Calculated properties

InGaZnO4 (amorphous, quench rate = 270 K/ps), Zn atom (neighbours O at 1.92, 1.95 and 1.97 Å; H at 1.71 Å; nearest metal In at 2.90 Å; 1.71 Å from the defect) at interstitial H (charge -1; as H on metal; nearest metals Zn at 1.7 Å, In at 1.9 Å, Ga at 2.9 Å, In at 3.1 Å and Ga at 3.5 Å) by HSE06 on r2SCAN geometries (remark: such values missed their lab check; a learned potential made the glass; usually not the lowest form at this charge; includes a lasting rearrangement of the glass) → quadrupole coupling C_Q of ⁶⁷Zn 14.7 MHz, field-gradient asymmetry η 0.53